Simulation summary

Q: What does PBEsol on HSE06 geometries give for substitutional Ir on the Ga site in β-gallium sesquioxide (charge +1, spin 1/2, on the Ga site with 6 O at a mean 2.00 Å, about Cs symmetry, nucleus: Ga with 4 O at 1.82 to 1.88 Å, 3.37 Å from the atom with the most spin, mean of 2 alike) (remark: the sign means little, as η is near 1)?
A: The e²qQ/h for ⁶⁹Ga is -20.9 MHz.

Q: What does hybrid DFT (HSE06) give for Mn on Ga's site next to a vacancy of Ga in wurtzite GaN (P63mc) (charge -3, spin 2, about Cs symmetry, nucleus: Ga with 4 N at 1.90 to 1.95 Å, 3.23 Å from the atom with the most spin) (remark: may be spin-contaminated)?
A: The e²qQ/h for ⁶⁹Ga is -11.9 MHz, the asymmetry parameter of the electric-field-gradient (EFG) tensor is 0.05, the spin density integrated over the atom's Voronoi cell is 0.010 electrons, the s contribution to the site's PAW-sphere spin magnetisation is 0.004 electrons, the p-orbital spin population in the atom's PAW sphere is 0.005 electrons and the atomic d spin population ρ_d (PAW sphere) is 0.002 electrons.